First-principles data

Q: What does DFT-LDA give for InScN2 in P-3m1 (P-3m1 order with 25% unlike pairs) (remark: doubtful: it includes the strain energy of another functional's geometry)?
A: The ΔE relative to the P-3m1 ordered structure (50% unlike pairs) is -9.399 meV/atom.